Computed values

crystal & space group & method & result \\
\hline
SmTe3 & Cmcm, #63 & r²SCAN+rVV10 & real dielectric function ε1(633 nm) -2.6; ε2 at 633 nm 2.7 \\
Pd5CuZn6 & Cmmm, #65 & r2SCAN & ε″ (interband, 3 eV) 8.1; ε″ (interband, 5 eV) 7.1 \\